YMn₂Ge₂C (space group P4/mmm), without spin polarization / DFT-PBE / V/N: 14 Å^3/atom
ScAl₃O₆ (space group R3) / PBE0 / calculated band-gap energy: 7.8 eV